Computed values

Task: estimate the PBEsol ΔSCF on r2SCAN+rVV10 geometries result for a Hf atom (in C6H16HfN2; bonded to 2 N, and to 3 O of the surface) of the adsorbed product of the step O-H* + O-Hf(NEtMe)3* → (O)2Hf(NEtMe)2* + HNEtMe (earlier: Hf(NEtMe)4 binds at O-H and loses NEtMe as HNEtMe) on amorphous HfO₂ with 6.7 OH groups/nm² (adsorbed at a surface density of 0.84 × 10¹⁴ per cm²) (remark: not checked against measurements; one small patch, and a learned potential made the glass; the product may have lower forms; less sure for a transition metal in a compound).
Answer: Hf 4f7/2 BE shift (ref. Hf bound to 4 N in gaseous TEMAH) -0.03 eV